DFT results

Compound, Space group, expt., Functional, Result
L12 MnPt3, Pm-3m, "ordered moment 3.64 μB (Cu3Au type, for Mn)", PBEsol, electronic density of states near the Fermi level (within about 0.4 eV) 0.841 states/eV per atom; DOS spin polarization near EF 37.93 %; highest spin magnetic moment among all atomic sites 3.768 μB
Ta6FeAlGa intermetallic, P-6, -, AM05, computed energy band gap 0.00 eV